First-principles data

## 1T-titanium(IV) selenide
N12-SX results
density of electronic states g(E) within roughly 0.2 eV on either side of the Fermi level: 0.097 states/eV per atom

## TiNbRh4Al2 (space group Pmm2, no. 25), lattice fixed to that of TiNbCo4Al2
PBEsol results
remark: doubtful: the average over energy may be far from the value at the Fermi level itself, and can even change the other way
density of electronic states g(E) within roughly 0.2 eV on either side of the Fermi level: 0.630 states/eV per atom

## MgTiPtZn (space group F-43m, no. 216)
r²SCAN results
density of electronic states g(E) within roughly 0.2 eV on either side of the Fermi level: 0.460 states/eV per atom
⟨vF⟩: 3.074 10⁵ m/s
isotropically averaged Drude plasma energy: 2.613 eV
direction-averaged ρλ: 20.09 10⁻¹⁶ Ω m²

## PdAu2In (space group P4/mmm)
LDA results
density of electronic states g(E) within roughly 0.2 eV on either side of the Fermi level: 0.437 states/eV per atom
⟨vF⟩: 6.816 10⁵ m/s

## L12 Cu3Al (space group Pm-3m, no. 221)
LDA (VWN) results
density of electronic states g(E) within roughly 0.2 eV on either side of the Fermi level: 0.297 states/eV per atom
⟨vF⟩: 10.62 10⁵ m/s

## Mg2Lu2Zr (space group I4/mmm)
HSE06 results
density of electronic states g(E) within roughly 0.2 eV on either side of the Fermi level: 0.534 states/eV per atom

## AlGe (space group P-1)
r²SCAN results
density of electronic states g(E) within roughly 0.2 eV on either side of the Fermi level: 0.018 states/eV per atom

## NiF3 (space group R-3c), on the lattice of PdF3
BLYP results
density of electronic states g(E) within roughly 0.2 eV on either side of the Fermi level: 0.740 states/eV per atom
largest atomic spin magnetic moment: 0.926 μ_B